Computed values

When delafossite CuInO2 (space group R-3m) (+1% biaxial strain in the (10-10) plane) is calculated with PET-OMat-S (machine-learned potential), the lowest optical phonon frequency at Γ (imaginary shown as negative) is 121.2 cm⁻¹. When In4GaBP6 (space group Cm) (keeping the In4GaBAs6 lattice) is calculated with r²SCAN, the avg. NN distance r_NN is 2.416 angstrom. We ran r²SCAN on Hf2ZrGeO8 (space group Cmmm) and found that its electron effective mass is 0.74 m0. When wurtzite aluminium nitride (space group P6_3mc) (ε_[0001] = -1%, uniaxial) is calculated with GLLB-SC, the electron effective mass is 0.32 m0. We ran PBE+U on Mn9Ag2CuO16 (space group C222) and found that its largest on-site spin moment is 4.570 μB. We ran HSE06@PBE on Ga5AlN6 (space group Cm) (ε_biax = +1.6% in the (010) plane) and found that its calculated bandgap energy is 3.07 eV. We ran r²SCAN+rVV10 on Sr2ZrRuO6 (space group I4/m) and found that its mean density of states in a window of roughly ±0.2 eV centred on E_F is 0.276 states/eV per atom, its spin polarisation near the Fermi level is -100 % and its largest on-site spin moment is 1.492 μB. We ran LDA on a nanosheet of GaTe (gallium monotelluride) (remark: without LO-TO splitting) and found that its ω_max(Γ) is 291 cm⁻¹.